Computed values

Hf3Se2 (I4/mmm, #139) was studied in r2SCAN+D4, where its enthalpy of formation equals -1.08 eV atom⁻¹.
Ca2Rh3Si (R-3m, #166) was studied in r2SCAN meta-GGA, where its enthalpy of formation equals -0.74 eV atom⁻¹.
Within r2SCAN+U, Cs2NiO2 (I4/mmm) is found to have an enthalpy of formation of -1.26 eV atom⁻¹.
Sr2La2MgTi3O12 (P1, #1) was studied in r2SCAN meta-GGA, where its enthalpy of formation equals -3.51 eV atom⁻¹.
SrAuGa (Pnma, #62) was studied in r2SCAN+rVV10, where its enthalpy of formation equals -0.69 eV atom⁻¹.
Within r2SCAN meta-GGA, BiTeO4 (Cc, #9) is found to have an enthalpy of formation of -1.25 eV atom⁻¹.
MnCo3Ga4 (P4/mmm) was studied in r2SCAN meta-GGA, where its enthalpy of formation equals -0.17 eV atom⁻¹.
CuSbSe (Pnma, #62) was studied in r2SCANh, where its enthalpy of formation equals -0.21 eV atom⁻¹.
NiIr16Si15 (Cm, #8) was studied in r2SCAN meta-GGA, where its enthalpy of formation equals -0.66 eV atom⁻¹.
Within r2SCANh, PbTi7O16 (P1, #1) is found to have an enthalpy of formation of -3.03 eV atom⁻¹.
Within r2SCAN meta-GGA, Nd2HgO4 (C2/m, #12) is found to have an enthalpy of formation of -2.77 eV atom⁻¹.
Within r2SCAN meta-GGA, Ti2Ge (P-62m) is found to have an enthalpy of formation of -0.67 eV atom⁻¹.